Within PBEsol on HSE06 geometries, a vacancy of Ti in anatase TiO2 [I41/amd] (charge 0, spin 1, about C1 symmetry, nucleus: O with 1 O at 1.21 Å, part of the defect and with the most spin) (remark: the state is in doubt) is found to have a ¹⁷O Fermi contact term of -13.7 MHz, a uniaxial hyperfine constant b of the oxygen-17 nucleus (A∥ = a + 2b) of 44.1 MHz, a nuclear quadrupole coupling constant of ¹⁷O of -8.74 MHz and a ∫(ρ↑ − ρ↓) dV over the atom's Voronoi cell of 0.975 electrons.
Within DD-PBE0 on HSE06 geometries, interstitial Ta in monoclinic HfO2 [P21/c, monoclinic] (charge 0, spin 1/2, about C1 symmetry, nucleus: O with 4 Hf at 2.11 to 2.26 Å, 3.29 Å from the atom with the most spin) is found to have a ¹⁷O Fermi contact term of -16.9 MHz, a uniaxial hyperfine constant b of the oxygen-17 nucleus (A∥ = a + 2b) of -3.58 MHz, a nuclear quadrupole coupling constant of ¹⁷O of -1.03 MHz and a ∫(ρ↑ − ρ↓) dV over the atom's Voronoi cell of 0.051 electrons.
Interstitial Cu in alpha-Al2O3 (charge 0, spin 1/2, about C1 symmetry, nucleus: O with 4 Al at 1.85 to 2.02 Å, 1.85 Å from the atom with the most spin) was studied in r2SCAN on HSE06 geometries (remark: this charge is never the stable one; in a test radical the isotropic part was over 25% off the all-electron value), where its ¹⁷O Fermi contact term equals -27.1 MHz and its uniaxial hyperfine constant b of the oxygen-17 nucleus (A∥ = a + 2b) equals -1.82 MHz.
Within DD-PBE0 on HSE06 geometries, Mg on the Ti site in antiferrodistortive TiSrO3 (charge -1, spin 1/2, about C1 symmetry, nucleus: O with 2 Ti at 1.90 to 2.06 Å and 4 Sr at 2.75 to 2.79 Å, 5.18 Å from the atom with the most spin) (remark: this charge is never the stable one; some of the distortion may be the host's own) is found to have a ¹⁷O Fermi contact term of -5.05 MHz, a uniaxial hyperfine constant b of the oxygen-17 nucleus (A∥ = a + 2b) of -7.19 MHz and a ∫(ρ↑ − ρ↓) dV over the atom's Voronoi cell of 0.043 electrons.
The Zr vacancy in monoclinic ZrHfO4 [Pc, monoclinic] (polar orthorhombic phase, Hf and Zr in alternate (001) planes, charge -3, spin 1/2, about C1 symmetry, nucleus: O with 2 Hf at 2.16 to 2.28 Å, 2 Zr at 2.17 to 2.28 Å and 1 O at 2.20 Å, 2.2 Å from the atom with the most spin) was studied in r2SCAN on HSE06 geometries (remark: this charge is never the stable one; in a test radical the isotropic part was over 25% off the all-electron value), where its ¹⁷O Fermi contact term equals -59.1 MHz and its uniaxial hyperfine constant b of the oxygen-17 nucleus (A∥ = a + 2b) equals -31.1 MHz.
Within PBEsol on HSE06 geometries, Mg on Si's site next to a vacancy of O in α-quartz SiO2 [P3221] (charge -1, spin 1/2, about C1 symmetry, nucleus: O with 1 Si at 1.56 Å and 1 Mg at 1.85 Å, 3.99 Å from the atom with the most spin) is found to have a ¹⁷O Fermi contact term of -7.24 MHz, a uniaxial hyperfine constant b of the oxygen-17 nucleus (A∥ = a + 2b) of -1.51 MHz, a nuclear quadrupole coupling constant of ¹⁷O of -2.58 MHz and a ∫(ρ↑ − ρ↓) dV over the atom's Voronoi cell of 0.013 electrons.
Within r2SCAN on HSE06 geometries, interstitial O next to interstitial O in monoclinic ZrO2 [P21/c] (charge +1, spin 1/2, about C1 symmetry, nucleus: O with 1 O at 1.45 Å and 3 Zr at 2.19 to 2.30 Å, part of the defect, 4.73 Å from the atom with the most spin) (remark: in a test radical the isotropic part was over 25% off the all-electron value) is found to have a ¹⁷O Fermi contact term of 0.09 MHz and a uniaxial hyperfine constant b of the oxygen-17 nucleus (A∥ = a + 2b) of -0.09 MHz.
The complex formed by Al on the Ga site and interstitial F in monoclinic ZnGaInO4 [P2/m, monoclinic] (Ga and Zn ordered in rows, charge 0, spin 1/2, about C1 symmetry, nucleus: O with 1 Ga at 1.87 Å and 2 Zn at 1.99 to 2.01 Å, 2.34 Å from the atom with the most spin) was studied in DD-PBE0 on HSE06 geometries, where its ¹⁷O Fermi contact term equals -51.6 MHz, its uniaxial hyperfine constant b of the oxygen-17 nucleus (A∥ = a + 2b) equals -37.8 MHz, its nuclear quadrupole coupling constant of ¹⁷O equals 3.58 MHz and its ∫(ρ↑ − ρ↓) dV over the atom's Voronoi cell equals 0.223 electrons.
Cu on the Zn site in ZnO (charge 0, spin 1/2, about Cs symmetry, nucleus: O with 1 Cu at 1.89 Å and 3 Zn at 1.99 Å, 1.89 Å from the atom with the most spin) was studied in PBEsol on HSE06 geometries (remark: not a gapped ground state in this method; its structure isn't quite that of the measured centre), where its ¹⁷O Fermi contact term equals -31.4 MHz, its uniaxial hyperfine constant b of the oxygen-17 nucleus (A∥ = a + 2b) equals -21.7 MHz, its nuclear quadrupole coupling constant of ¹⁷O equals -2.26 MHz and its ∫(ρ↑ − ρ↓) dV over the atom's Voronoi cell equals 0.138 electrons.
A Si-on-Hf antisite in tetragonal HfSiO4 [I41/amd, tetragonal] (charge -1, spin 1/2, about C1 symmetry, nucleus: O with 1 Si at 1.59 Å and 1 Hf at 2.08 Å, 2.7 Å from the atom with the most spin) was studied in HSE06, where its ¹⁷O Fermi contact term equals -55.6 MHz, its uniaxial hyperfine constant b of the oxygen-17 nucleus (A∥ = a + 2b) equals -5.02 MHz, its nuclear quadrupole coupling constant of ¹⁷O equals -2.66 MHz, its EFG asymmetry parameter η equals 0.31, its ∫(ρ↑ − ρ↓) dV over the atom's Voronoi cell equals 0.049 electrons and its integrated s spin density inside the atomic PAW sphere equals 0.006 electrons.
The complex formed by N on the O site and Si on the In site in bixbyite In2O3 [Ia-3, cubic] (charge +3, spin 1/2, on the In site with 6 O at a mean 2.19 Å, about C1 symmetry, nucleus: O with 1 Si at 1.82 Å and 3 In at 2.20 to 2.33 Å, 2.7 Å from the atom with the most spin) was studied in PBEsol on HSE06 geometries, where its ¹⁷O Fermi contact term equals -10.8 MHz, its uniaxial hyperfine constant b of the oxygen-17 nucleus (A∥ = a + 2b) equals -5.13 MHz, its nuclear quadrupole coupling constant of ¹⁷O equals -2.63 MHz and its ∫(ρ↑ − ρ↓) dV over the atom's Voronoi cell equals 0.032 electrons.